Computed values

[r2SCAN meta-GGA] interstitial C near the interface of SiO2 on the polar faces of 4H-SiC (model 3), 5.0 Å into the amorphous SiO2 from interface 2, the C face, (000-1), of 4H-SiC against SiO2, bonded to 1 O + 1 Si at charge +2, bonded to 1 O + 2 Si at charge -2 (remark: one site in one model; one charge is only metastable; includes a wider rearrangement of the stack; not converged with the cell's size; the same calculation in HSE06 missed its lab check): (+2/+1) charge transition level above the VBM of 4H-SiC = -0.06 eV, (+2/0) charge transition level above the VBM of 4H-SiC = -0.20 eV